Simulation summary

PBE gives cubic perovskite KMnF3 (space group Pm-3m) a lattice constant a of 4.248 Å, a density of 3.271 g/cm³, a mean distance to the nearest neighbour of 2.300 Å and a mean distance from K to its 12 nearest neighbours of 3.004 Å. As measured, it has a = 4.182 Å (cubic perovskite, X-ray diffraction) and a density of 3.42 g/cm³ (perovskite).